DFT results

Task: estimate the HSE06 result for p-type conduction in Dy1 I1 S1 (Pmmn, no. 59).
Answer: highest power factor over relaxation time (300 K) 13 ×10¹⁰ W/(m K² s), highest power factor over relaxation time (600 K) 30 ×10¹⁰ W/(m K² s) and highest power factor over relaxation time (900 K) 46 ×10¹⁰ W/(m K² s)

Task: estimate the r2SCAN result for Ag3 O1 (P-31m, no. 162).
Answer: plasma energy (a) 1.6 eV and plasma energy (c) 2.0 eV

Task: estimate the r²SCAN+rVV10 and r²SCAN result for As1 B1 F1 H4 N1 O4 (Cc, no. 9).
Answer: electron Frohlich coupling 2.44, electron polaron binding 190 meV, electron polaron mass 1.0 m_e and mean longitudinal polar phonon 76 meV

Q: What does r²SCAN+U give for VP2O7 (Fdd2) (at 600 K)?
A: The cubic forces at classical thermal displacements percent of harmonic is 18, the four phonon percent of heat carrying phonons scattering is 34 and the tunnelling percent of conductivity is 42.

Q: What does r²SCAN+rVV10 give for Ga2 Mg1 Se4 (R-3m, no. 166) (T/K = 300)?
A: The lattice thermal conductivity (a) is 12 W/(m K), the lattice thermal conductivity (b) is 12 W/(m K) and the lattice thermal conductivity (c) is 1.9 W/(m K).

Q: What does r²SCAN + SOC give for Ba3Co(CN)3 (P63/m) (remark: The undoped crystal's own electrons and holes change the coefficient by 10 μV/K or more up to 10¹⁸ per cm³ at 600 K and up to 10¹⁹ at 900 K, and the second set's often at heavier doping and lower temperature too. Those values hang on the gap, and on giving electrons and holes the same relaxation time. r2SCAN usually makes a gap too narrow. HSE06 gives these bands a gap of 1.18 eV)?
A: The undoped Seebeck coefficient (600 K) is -125 μV/K and the undoped Seebeck coefficient (900 K) is -68 μV/K.

Task: estimate the r²SCAN+U result for Fe3(PO4)2(OH)2 (P21/c) (at 300 K).
Answer: lattice thermal conductivity (a) 3.6 W/(m K), lattice thermal conductivity (b) 3.6 W/(m K) and lattice thermal conductivity (c) 2.7 W/(m K)

Q: What does r2SCAN give for Ca1 Ga1 Ge1 N1 Sr1 (P21/m, no. 11)?
A: The energy above hull is 0.0 meV/atom, the cohesive energy is 3.92 eV/atom and the density is 4.33 g/cm³.

Task: estimate the r2SCAN result for O4 P1 Tb1 (I41/amd, no. 141).
Answer: rms displacement at 298 K (Tb, c) 0.052 Å, rms displacement at 298 K (Tb, perpendicular to c) 0.065 Å, rms displacement at 298 K (P, c) 0.050 Å, rms displacement at 298 K (P, perpendicular to c) 0.064 Å, rms displacement at 298 K (O, c) 0.069 Å and rms displacement at 298 K (O, perpendicular to c) 0.087 Å

Task: estimate the r²SCAN+U result for F6 Ni1 Sr1 Zn1 (P-31c, no. 163).
Answer: net moment 0.2 μB/atom

Q: What does r2SCAN give for AgAlCr4Se8 (F-43m) (at 600 K)?
A: The median free path (heat carriers) is 70 nm, the median speed (heat carriers) is 2.2 km/s and the median lifetime (heat carriers) is 25 ps.

Task: estimate the r²SCAN + SOC result for holes in Ba3Hf2Se7 (I4/mmm) (remark: The undoped crystal's own electrons and holes change the coefficient by 10 μV/K or more up to 10¹⁸ per cm³ at 600 K and up to 10¹⁹ at 900 K, and the second set's often at heavier doping and lower temperature too. Those values, of which some even have their sign reversed, hang on the gap, and on giving electrons and holes the same relaxation time. r2SCAN usually makes a gap too narrow. HSE06 gives these bands a gap of 0.94 eV).
Answer: Seebeck coefficient at 300 K (doping 1e+18 per cm³) 517 μV/K, Seebeck coefficient at 300 K (doping 1e+19 per cm³) 320 μV/K, Seebeck coefficient at 300 K (doping 1e+20 per cm³) 140 μV/K and Seebeck coefficient at 300 K (doping 1e+21 per cm³) 90 μV/K